{"formula": "Mg3Al14O24", "sg": "Cm", "xc": "r2SCAN meta-GGA", "vibrational free energy (50 K) [meV/atom]": 90, "vibrational free energy (100 K) [meV/atom]": 90, "vibrational free energy (200 K) [meV/atom]": 86, "vibrational free energy (298 K) [meV/atom]": 78, "vibrational free energy (600 K) [meV/atom]": 20, "vibrational free energy (1000 K) [meV/atom]": -110}
{"formula": "MgNiP2O7", "sg": "P-1", "xc": "r2SCAN+U", "vibrational free energy (50 K) [meV/atom]": 94, "vibrational free energy (100 K) [meV/atom]": 93, "vibrational free energy (200 K) [meV/atom]": 87, "vibrational free energy (298 K) [meV/atom]": 75, "vibrational free energy (600 K) [meV/atom]": 6, "vibrational free energy (1000 K) [meV/atom]": -136}
{"formula": "Mg4V2O9", "sg": "P-3c1, no. 165", "xc": "r2SCAN meta-GGA", "vibrational free energy (50 K) [meV/atom]": 75, "vibrational free energy (100 K) [meV/atom]": 75, "vibrational free energy (200 K) [meV/atom]": 69, "vibrational free energy (298 K) [meV/atom]": 56, "vibrational free energy (600 K) [meV/atom]": -16, "vibrational free energy (1000 K) [meV/atom]": -166}
{"formula": "2H-AuAlO2", "sg": "P63/mmc", "xc": "r2SCAN meta-GGA", "vibrational free energy (50 K) [meV/atom]": 71, "vibrational free energy (100 K) [meV/atom]": 69, "vibrational free energy (200 K) [meV/atom]": 60, "vibrational free energy (298 K) [meV/atom]": 44, "vibrational free energy (600 K) [meV/atom]": -39, "vibrational free energy (1000 K) [meV/atom]": -204}
{"formula": "Na4Mg(SCN)6", "sg": "P-31c, no. 163", "xc": "r2SCAN meta-GGA", "vibrational free energy (50 K) [meV/atom]": 81, "vibrational free energy (100 K) [meV/atom]": 77, "vibrational free energy (200 K) [meV/atom]": 62, "vibrational free energy (298 K) [meV/atom]": 38, "vibrational free energy (600 K) [meV/atom]": -69, "vibrational free energy (1000 K) [meV/atom]": -265}
{"formula": "MgRhF6", "sg": "P312, no. 149", "xc": "r2SCAN meta-GGA", "vibrational free energy (50 K) [meV/atom]": 58, "vibrational free energy (100 K) [meV/atom]": 56, "vibrational free energy (200 K) [meV/atom]": 46, "vibrational free energy (298 K) [meV/atom]": 28, "vibrational free energy (600 K) [meV/atom]": -65, "vibrational free energy (1000 K) [meV/atom]": -246}
{"formula": "CuCo3(PO4)4", "sg": "Pm, no. 6", "xc": "r2SCAN+U", "vibrational free energy (50 K) [meV/atom]": 90, "vibrational free energy (100 K) [meV/atom]": 89, "vibrational free energy (200 K) [meV/atom]": 82, "vibrational free energy (298 K) [meV/atom]": 69, "vibrational free energy (600 K) [meV/atom]": -3, "vibrational free energy (1000 K) [meV/atom]": -149}
{"formula": "cubic Ti3Sb", "xc": "r2SCAN meta-GGA", "vibrational free energy (50 K) [meV/atom]": 34, "vibrational free energy (100 K) [meV/atom]": 31, "vibrational free energy (200 K) [meV/atom]": 15, "vibrational free energy (298 K) [meV/atom]": -11, "vibrational free energy (600 K) [meV/atom]": -135, "vibrational free energy (1000 K) [meV/atom]": -358}
{"formula": "strontium oxide (SrO)", "sg": "P63/mmc, no. 194", "xc": "r2SCAN meta-GGA", "vibrational free energy (50 K) [meV/atom]": 42, "vibrational free energy (100 K) [meV/atom]": 39, "vibrational free energy (200 K) [meV/atom]": 26, "vibrational free energy (298 K) [meV/atom]": 2, "vibrational free energy (600 K) [meV/atom]": -111, "vibrational free energy (1000 K) [meV/atom]": -319}
{"formula": "monteponite (cadmium oxide)", "xc": "r2SCAN meta-GGA", "vibrational free energy (50 K) [meV/atom]": 42, "vibrational free energy (100 K) [meV/atom]": 39, "vibrational free energy (200 K) [meV/atom]": 25, "vibrational free energy (298 K) [meV/atom]": 0.0, "vibrational free energy (600 K) [meV/atom]": -115, "vibrational free energy (1000 K) [meV/atom]": -326}
{"formula": "CaZnGeO4", "sg": "Cmcm, no. 63", "xc": "r2SCAN meta-GGA", "vibrational free energy (50 K) [meV/atom]": 67, "vibrational free energy (100 K) [meV/atom]": 65, "vibrational free energy (200 K) [meV/atom]": 56, "vibrational free energy (298 K) [meV/atom]": 39, "vibrational free energy (600 K) [meV/atom]": -49, "vibrational free energy (1000 K) [meV/atom]": -220}
{"formula": "BaYAgS3", "sg": "Cmcm, no. 63", "xc": "r2SCAN meta-GGA", "vibrational free energy (50 K) [meV/atom]": 29, "vibrational free energy (100 K) [meV/atom]": 24, "vibrational free energy (200 K) [meV/atom]": 3, "vibrational free energy (298 K) [meV/atom]": -29, "vibrational free energy (600 K) [meV/atom]": -171, "vibrational free energy (1000 K) [meV/atom]": -419}